First-principles data

orthorhombic KTi6Ru6Al2Bi2 [No. 38] | r2SCAN | density 7.11 g/cm³ | energy above competing phases 70 meV/atom | cohesive energy 5.28 eV/atom | states at Fermi level 0.48 per eV per atom
Ir<sub>2</sub>Ga<sub>2</sub>Si [Pbcn, #60] | r2SCAN | bulk modulus 195 GPa
Pb<sub>16</sub>PdZr<sub>3</sub>Ti<sub>12</sub>O<sub>48</sub> [I4mm, #107] | r2SCANh | magnetic moment 0.0 μB/atom
LiPt<sub>3</sub> [Pm-3m, #221] | r2SCAN | formation energy -0.5 eV/atom
TlInCl<sub>2</sub> [P2<sub>1</sub>3, #198], (210) face | r2SCAN+rVV10 | surface energy 0.3 J/m2
Gd<sub>2</sub>VO<sub>2</sub>Se<sub>2</sub> [C2/m, #12], (001) face | r2SCAN | surface energy 0.6 J/m2
Zr<sub>9</sub>C<sub>6</sub>As<sub>4</sub> [R-3m, #166], (01-18) face | r2SCAN | surface energy 1.6 J/m2
YSn<sub>4</sub>Te<sub>2</sub> [P-3m1, #164] | r2SCAN | theoretical band gap 0.0 eV